Computed values

When the (010) face of TaW<sub>2</sub>Mo (Imm2) (film 11.2 angstroms in thickness) is calculated with r2SCAN meta-GGA, the γ<sub>surf</sub> is 3.2 J m⁻².

We ran HSE06 hybrid DFT on the (001) face of silver antimony sulfide (P2/c) (film 16.2 angstroms in thickness) and found that its γ<sub>surf</sub> is 0.1 J m⁻².

We ran EAM (force field) on the (0001) face of Pd<sub>3</sub>Ni (P6<sub>3</sub>/mmc) (film 4.4 angstroms in thickness) and found that its γ<sub>surf</sub> is 1.5 J m⁻².

We ran DFT-LDA on the (100) face of BaAg<sub>2</sub>BSe<sub>4</sub> (I-42m) (film 17.0 angstroms in thickness) (remark: doubtful: it includes the strain energy of another functional's geometry) and found that its γ<sub>surf</sub> is 0.6 J m⁻².